r²SCAN predicts that pyrochlore thulium titanate (remark: 4f levels left out) has a computed bandgap energy of 3.20 eV. r2SCAN+U gives FeTiO3 [Cc] a computed bandgap energy of 1.72 eV. r²SCAN gives LiHgPO4 [P-421m] a computed bandgap energy of 2.50 eV. r²SCAN gives Cs2NaAsO4 [P21/m] a computed bandgap energy of 4.61 eV. r2SCAN+U predicts that Ba2Ti5O9 [Pmm2] has a computed bandgap energy of 0.17 eV. r2SCAN+U predicts that FeSnRuO6 [P42nm] has a computed bandgap energy of 0.00 eV. r²SCAN predicts that Lu5Ru2O12 [C2/m] has a computed bandgap energy of 0.39 eV. r²SCAN predicts that Mg3BN3 [P63/m] has a computed bandgap energy of 2.59 eV.